Calculated properties

[hybrid DFT (HSE06)] PrAlO3 (R-3c) (remark: 4f levels left out): calculated direct band gap = 5.48 eV